First-principles data

At the r2SCAN+rVV10 level, the reaction MoF6 → MoF5* + F* at a full inhibitor layer of butanal (bound by butanal → C4H7O* + ½ H2; 4.0 per nm²), less one molecule per cell, on clean W(110) surface (cell footprint 1.48 nm²) shows a net Bader charge of the reacting Mo atom at the TS of 2.54 e and a net Bader charge of the reacting F atom at the TS of -0.71 e.
At the r2SCAN+rVV10 level, the reaction Mo(CO)3(cht·H)* + H2 → Mo(CO)2(cht·H)(H2)* + CO on amorphous WO3 with 4.1 OH per nm² (a model of tungsten's native oxide), carrying the product of O-H* + Mo(cht)(CO)3 → O-Mo(CO)3(cht·H)* (cell footprint 1.46 nm²) (remark: one patch of a glass that a learned potential made; the precursor's own reaction is doubtful) shows a net Bader charge of the reacting Mo atom at the TS of 1.53 e and a net Bader charge of the reacting C atom at the TS of 1.14 e.
According to r2SCAN+rVV10, the reaction MoCl5 → MoCl4* + Cl* at a full inhibitor layer of aniline (bound by aniline → C6H6N* + H*; 3.6 per nm²) on pristine Si–Co–Si trilayer-terminated CoSi$_{2}$(111) (cell footprint 1.10 nm²) (remark: an unconfirmed saddle) has a net Bader charge of the reacting Mo atom at the TS of 1.50 e and a net Bader charge of the reacting Cl atom at the TS of -0.56 e.
At the r2SCAN+rVV10 level, the reaction MoOCl3* + H2 → MoHOCl2* + HCl on amorphous Ta$_{2}$O$_{5}$ with 4.7 OH nm⁻² after the reaction O-H* + MoOCl$_{4}$ → O-MoOCl$_{3}$* + HCl (cell footprint 1.27 nm²) (remark: one patch of a glass that a learned potential made; the precursor's own reaction is doubtful; the slab has a lower form) shows a net Bader charge of the reacting Mo atom at the TS of 2.49 e and a net Bader charge of the reacting Cl atom at the TS of -0.60 e.
According to r2SCAN+rVV10, the reaction MoCl5 → MoCl4* + Cl* at a full inhibitor layer of (dimethylamino)trimethylsilane (bound by SiMe3(NMe2) → SiC5H14N* + ½ H2; 2.0 per nm²) on clean Rh(111) surface (cell footprint 0.99 nm²) (remark: an unconfirmed saddle; r2SCAN+rVV10's magnetism here may be an artefact; the inhibitors move aside, over an unknown barrier) has a net Bader charge of the reacting Mo atom at the TS of 1.56 e and a net Bader charge of the reacting Cl atom at the TS of -0.48 e.
According to r2SCAN+rVV10, the reaction CoCp(CO)2 → C7H4CoO2* + H* (by C-H scission; CoCp(CO)2 = dicarbonyl(cyclopentadienyl)cobalt) on clean Mo(110) surface (cell footprint 1.12 nm²) has a net Bader charge of the reacting Mo atom at the TS of 0.26 e, a net Bader charge of the reacting C atom at the TS of -0.34 e and a net Bader charge of the reacting H atom at the TS of -0.12 e.